| Crystal | System | Functional | Remark | Result |
|---|---|---|---|---|
| O as an interstitial at the interface of C54-TiSi2(311) on Si(111) | 1.3×10¹⁴ per cm² | r2SCAN | the contact is strongly strained; an idealized interface; this method failed its lab check | dopant segregation energy (interface minus Si bulk) -0.64 eV; ΔE$_{seg}$ from C54-TiSi$_{2}$ -1.80 eV; partition energy E$_{part}$, TiSi$_{2}$ (C54) vs. silicon, positive if the dopant prefers Si 1.16 eV |
| Al substituting for Si at the sevenfold-coordinated CoSi$_{2}$(001)/Si(001) interface | 0.84 x 10^14 cm^-2 | r2SCAN | another sort of site lies lower; the contact is strongly strained; an idealized interface; this method failed its lab check | dopant segregation energy (interface minus Si bulk) -1.01 eV; dopant energy at the interface relative to that in bulk CoSi$_{2}$ -0.14 eV |
| Si(111)/TiSi(001) heterointerface with Ge atoms occupying Si sites | 1.95 x 10^14 cm^-2 | HSE06 | the contact is strongly strained; an idealized interface; the same calculation in r2SCAN failed its lab check | dopant segregation energy (interface minus Si bulk) -0.09 eV; dopant energy at the interface relative to that in bulk TiSi -0.31 eV; solute partitioning energy from silicon into TiSi 0.22 eV |
| Tl in place of Ge or Si at the interface of Si0.75Ge0.25 on Si(110) | 1.19×10¹⁴ per cm² | r2SCAN | the alloy is an ordered stand-in | dopant segregation energy (interface minus Si bulk) -0.09 eV; dopant energy at the interface relative to that in bulk Si$_{0.75}$Ge$_{0.25}$ 0.02 eV; solute partitioning energy from silicon into Si$_{0.75}$Ge$_{0.25}$ -0.11 eV |
| Te occupying the Si site at the junction of C49 TiSi$_{2}$(131) with Si(111) | 1.3 x 10^14 cm^-2 | r2SCAN | the reference site may not be converged; an idealized interface; this method failed its lab check | dopant segregation energy (interface minus Si bulk) -2.15 eV; interface segregation energy relative to bulk C49-TiSi$_{2}$ -2.33 eV; impurity energy difference between bulk C49-TiSi$_{2}$ and bulk Si, E(C49-TiSi$_{2}$) − E(Si) 0.19 eV |
| F in an interfacial interstitial site of the GaAs/Ge(110) heterostructure | 1.46 x 10^14 cm^-2 | HSE06 | - | dopant segregation energy (interface minus Ge bulk) -0.27 eV; dopant energy at the interface relative to that in bulk GaAs -0.15 eV; solute partitioning energy from germanium into GaAs -0.12 eV |
| InAs/GaSb(001) heterostructure with an interfacial Sb atom replaced by S | 1.33 x 10^14 cm^-2 | r2SCAN | - | dopant energy at the interface relative to that in bulk GaSb -0.32 eV |
| substitutional Si on the Ga site at the Pt(110)/β-Ga$_{2}$O$_{3}$(100) interface | 0.94 x 10^14 cm^-2 | r2SCAN | an idealized interface; this method failed its lab check on Si and Ge | segregation energy E$_{seg}$ from the β-Ga$_{2}$O$_{3}$ bulk to the interface -0.69 eV; ΔSBH for electrons (doped − undoped) -0.28 eV |